First-principles data

We ran MACE-MPA-0 (machine-learned potential) on Ga₂CO [P3m1] (remark: without LO-TO splitting) and found that its highest-frequency Γ mode without LO–TO splitting is 572 cm⁻¹.